Simulation summary

| formula | symmetry | theory | remark | energy of mixing ΔE_mix (reference states: Ir₂In₂B and Ir₂In₂Al, both in space group Immm) [meV/atom] |
|---|---|---|---|---|
| AlIn₄Ir₄B | C2/m, #12 | MACE-MPA-0 (machine-learned potential) | doubtful: the cell and its end members may not have kept one structure | -20.07 |